Computed values

r2SCAN-D4//PBE0-D3(BJ) predicts that the gas-phase reaction Hf(NHtBu)4 → Hf(NH2)(NHtBu)3 + Me2C=CH2 (remark: not checked against measurements) has a ΔH‡ (298 K), one step of 279.6 kJ/mol.
HSE06-D3(BJ)//r2SCAN+rVV10 with a CCSD(T) cluster correction gives the reaction SiHCl3(g) → SiHCl2* + Cl* (dissociative adsorption) at two bonded surface atoms (bare Si and bare Si) on otherwise H-covered Si(110) (1.25 nm² cell) (remark: not checked against measurements) an adsorption energy before reaction (negative if bound) of -0.43 eV and an overall reaction energy, from the separated reactants to the product of -2.47 eV.
HSE06 predicts that the complex formed by a N atom occupying an O lattice site and a F atom occupying an O lattice site (N(O)–F(O)) in monoclinic InGaZnO4 (indium gallium zinc oxide) (space group P2/m, #10) (Ga and Zn ordered in rows, charge +1, spin 1/2, on the O site with 2 Ga and 2 Zn at a mean 2.03 Å and the O site with 3 In and 1 Zn at a mean 2.12 Å, about Cs symmetry, nucleus: F with 1 Zn at 2.20 Å and 3 In at 2.29 to 2.30 Å, part of the defect, 2.86 Å from the atom with the most spin) (remark: in a test radical the isotropic part was over 25% off the all-electron value) has a ¹⁹F hyperfine A-tensor eigenvalue with the smallest absolute value of 4.46 MHz, an intermediate-magnitude principal value of the ¹⁹F hyperfine tensor of 5.41 MHz, a ¹⁹F principal hyperfine coupling constant (largest in magnitude) of 45.9 MHz and a core spin-polarization component of the ¹⁹F isotropic HFCC of -7.33 MHz.
rev-vdW-DF2 predicts that an ordered monolayer of the thiol C18H38S (R-SH → RS* + H*, R = octadecyl, H* on a surface anion) on pristine m-HfO2(-111) (packing density 2.29 molecules/nm², 1 per supercell) has a number of gauche defects in the tails of 0 per cell, an average number of bonds between adsorbate and surface, N_b of 2 per molecule and an average adsorbate–substrate bond length d(S–Hf) of 2.73 angstrom.
r2SCAN-D4//ωB97X-D3(BJ) gives the gas-phase dissociative ionization e⁻ + GaCpMe2 → GaMe2 + Cp⁺ + 2 e⁻ (remark: not checked against measurements) a thermochemical threshold at 0 K of 11.02 eV.
CCSD(T)//ωB97X-D3(BJ) gives the gas-phase ion-pair dissociation e⁻ + GaClI2 → GaI2⁺ + Cl⁻ + e⁻ (remark: not checked against measurements) a thermochemical threshold at 0 K of 7.81 eV.
ωB97M-V//ωB97X-D3(BJ) gives the gas-phase abstraction Ru(EtCp)(dmpd) + CH3 → Ru(cyclo[C(CHCH3)CHCHCHCH])(dmpd) + CH4 (dmpd: 2,4-dimethylpentadienyl) (remark: this method missed its lab check on activation energies) an activation enthalpy at 298 K relative to the separated reactants on the doublet surface of 38.1 kJ/mol.
rev-vdW-DF2 predicts that HfI4 adsorbed on TiN(111) with O occupying all sites of the next N layer (intact molecule, surface coverage 1.08 nm^-2) (remark: an idealized termination; at best metastable, as a reacted form is lower in r2SCAN+rVV10; a bond of the surface opens) has a closest bonding distance of adsorbate Hf to surface O of 2.01 angstrom.
r2SCAN+rVV10 predicts that (10-10)-oriented wurtzite ZnO with 1.5 HBr/nm² adsorbed on a previously adsorbate-free surface (1.34 nm² surface cell) has a vacuum-level shift ΔE_vac from the unmodified surface, with the slab-interior potential as reference of 0.18 eV.
rev-vdW-DF2 on r2SCAN+rVV10 geometries predicts that the reaction Si-O + H2O → Si-OH + H-O of one molecule with one Si-O bond in borosilicate glass with four B to 15 Si (modelled as Si30B8O72) (at one 1.62 Å bond picked as typical, with the attacked Si bonded to 4 O, and the leaving O to 2 Si at an angle of 136° to the bond) (remark: the same calculation in r2SCAN+rVV10 missed its lab check on reaction energies; the glass is a bond-switching model) has a product-state energy with the free molecule plus empty glass as the zero of energy (negative = more stable) of 0.50 eV.
transition-state theory on rev-vdW-DF2//r2SCAN+rVV10 predicts that HfCl4 adsorbed on a full inhibitor layer of acetic acid (bound by AcOH + OH* → C2H3O2* + H2O; 3.4 per nm²), less one molecule per cell, on a-WO3 with 4.1 OH/nm² (W native oxide model) (1.46 nm² supercell) (remark: not checked against measurements; a structure isn't fully relaxed; one patch of a glass that a learned potential made; with estimated vibrations) has a molecular desorption activation energy from the local Arrhenius slope at 250 °C of 1.11 eV, a log10 of the molecular desorption rate constant in s⁻¹ at 150 °C of 3.8, a log10 of the molecular desorption rate constant in s⁻¹ at 250 °C of 6.3 and a log10 of the molecular desorption rate constant in s⁻¹ at 350 °C of 8.0.
r²SCAN gives Mg at the fcc Cu Σ7 (321)[-111] symmetric tilt GB (substitutional at a Cu site 1.1 Å from the GB plane, one solute per 0.96 nm²) (remark: this method missed its lab check) an E_seg relative to a substitutional site in bulk Cu (negative if bound) of -0.36 eV.
transition-state theory on r2SCAN+rVV10 predicts that the reaction [C2H3O2]* + Mo(C6H6)2 → [C2H3O2]Mo(C6H6)* + C6H6 at a full inhibitor layer of acetic acid (bound by AcOH + NH2* → C2H3O2* + NH3; 4.3 per nm²), less one molecule per cell, on NH2/NH-terminated amorphous Si3N4 (4.3 NH2/nm², 4.3 NH/nm²) (10 Pa gas pressure, 1.16 nm² cell) (remark: not checked against measurements; a structure isn't fully relaxed; from a constrained structure, not a true saddle; its edge-sharing tetrahedra may be unusually reactive; one patch of a glass that a learned potential made; the separated products may be too high; the slab has a lower form; the true top may be higher; with estimated vibrations) has a log10 of the net rate per site in s⁻¹ at 150 °C, ignoring competing reactions of 0.3, a log10 of the net rate per site in s⁻¹ at 250 °C, ignoring competing reactions of 0.2 and a log10 of the net rate per site in s⁻¹ at 350 °C, ignoring competing reactions of 0.1.
r²SCAN predicts that an O atom (bonded to 1 Ga and 2 Zn at 1.80 to 1.91 Å) in amorphous In-Ga-Zn oxide (In:Ga:Zn = 1:3:6) (defect-free, quenched sample 3) (remark: such values missed their lab check; a learned potential made the glass) has a nuclear quadrupole coupling constant C_Q of ¹⁷O of 3.82 MHz and an EFG tensor asymmetry of 0.70.
PBE0-D3(BJ)//ωB97X-D3(BJ) gives the TaHCl3⁺ + H + 2e⁻ channel in electron ionization of gaseous TaH2Cl3 (remark: not checked against measurements) a thermochemical threshold at 0 K of 9.84 eV.
r²SCAN gives the complex formed by a B atom occupying a Si lattice site and a B atom occupying a Si lattice site (B(Si)–B(Si)) in zinc-blende carborundum (ground-state structure at each charge state q) (remark: not checked against measurements) a lowest of the three principal elastic dipole components, charge -1, Fermi level pinned to the VBM (positive = lattice dilation) of -17.8 eV, a P_2 (principal elastic dipole components ordered P_1 ≤ P_2 ≤ P_3, positive = expansive), q = -1, E_F = E_VBM of -16.9 eV and an elastic dipole tensor, max. principal value (q = -1, E_F at VBM, > 0 for expansion) of -8.7 eV.
rev-vdW-DF2 gives the elementary step cyclo[C(CH(CH3)2)CH2CH2C(CH3)CHCH]* -> cyclo[C(CH(CH3)2)CHCH2C(CH3)CHCH]* + H* on the Ru(0001) surface (remark: this method missed its lab check) an activation energy (E_a) relative to the adsorbed reactant state of 0.36 eV and an E_TS − E(gas-phase reactant) of -2.12 eV.
r²SCAN predicts that cubic GaAs (gallium(III) arsenide) (space group F-43m, #216) (uniaxial deformation normal to the (100) planes, Poisson effect suppressed) has a volume change at 36% tensile strain of 36.0 %, a volume change at 39% tensile strain of 39.0 % and a volume change at 42% tensile strain of 42.0 %.
harmonic transition-state theory on rev-vdW-DF2 gives the reaction chain-C6* → CCCCC* + C* on Al-terminated θ-CuAl2(001) (chain-C6: a chain of bare carbon atoms) (remark: this method missed its lab check on barriers; the surface itself rearranges) a log10 of the forward rate constant in s⁻¹ at 200 °C of -2.6, a log10 of the forward rate constant in s⁻¹ at 300 °C of 0.1, a log10 of the forward rate constant in s⁻¹ at 400 °C of 2.0 and a common logarithm of the rate constant of the back reaction in s⁻¹ per site, at 300 °C and unit coverages of 0.0.
rev-vdW-DF2 gives the reaction H2O* + F* → HF* + OH* on Rh(211) (remark: this method missed its lab check; the saddle is mainly another motion than the bond's breaking) an activation energy relative to the separately adsorbed reactants of 0.18 eV.
r2SCAN-D4//ωB97X-D3(BJ) gives the gas-phase dissociative ionization e⁻ + C6H5Br → C6H4Br (SMILES Brc1[c]cccc1) + H⁺ + 2 e⁻ (parent molecule: bromobenzene) a thermochemical threshold at 0 K of 18.22 eV.
r2SCAN+SOC predicts that A15 Nb3Rh (r2SCAN lattice parameters and atomic positions) has a ballistic conductance per unit area across the (001) plane of 0.480 ×10¹⁵ S/m², a ballistic conductance per unit area across the (110) plane of 0.495 ×10¹⁵ S/m² and a ballistic conductance per unit area across the (111) plane of 0.520 ×10¹⁵ S/m².
PBE0-D3(BJ)//ωB97X-D3(BJ) gives the gas-phase protolysis WCl5 + N2H4 → W(NH2NH)Cl4 + HCl (remark: the same calculation in ωB97M-V missed its lab check on activation energies; a lower saddle may exist; a far lower saddle may exist; strong spin-orbit coupling is left out) a transition-state enthalpy at 298 K (relative to the separated reactants, doublet path, step 2 of 2) of -59.9 kJ/mol.
HSE06 gives interstitial Ti in Ta3N5 (space group Cmcm) (remark: this charge state isn't settled) a nearest-neighbour Ti–N distance, charge state +4 of 2.08 angstrom, a nearest-neighbour Ti–N distance, charge state +3 of 2.21 angstrom and a nearest-neighbour Ti–N distance, charge state +2 of 2.23 angstrom.